First-principles data

Task: estimate the DFT-PBEsol result for Y$_2$Mn$_2$IrRuGe$_4$ (C222).
Answer: E$_f$ -0.6 eV/atom

Q: What does DFT-PBEsol give for MnNi$_5$ (Cmmm)?
A: The bulk modulus B$_0$ is 209 GPa.

Task: estimate the DFT-HSE06 result for Mg2LaZn4 (I4/mmm) (remark: doubtful: it includes the strain energy of another functional's geometry).
Answer: E$_f$ -0.2 eV/atom

Task: estimate the TASK result for PtCu$_2$Al$_2$ (P3m1).
Answer: DOS near E$_F$ (about ±0.2 eV) 0.284 states/eV per atom

Q: What does DFT-r2SCAN give for In2Ga5Sb7 (R3m)?
A: The min. optical phonon freq. at Γ (imag. as negative) is 24.27 cm-1.

Q: What does DFT-PBEsol give for MnCuZn$_6$ (P4/mmm) (-1% equibiaxial strain in (001)) (remark: doubtful: it relaxed to a cell whose proportions differ from the given one's by over 8%)?
A: The total magnetic moment per atom is 0.4 μ_B/atom.

Q: What does HISS+SOC give for MgCdSe2 (I-42d)?
A: The calculated bandgap energy is 2.8 eV.

Task: estimate the MACE-MPA-0 (machine-learned potential) result for CuPdZnGa (F-43m).
Answer: C$_{11}$ 116.5 GPa, C$_{12}$ 119.3 GPa and C$_{44}$ 53.53 GPa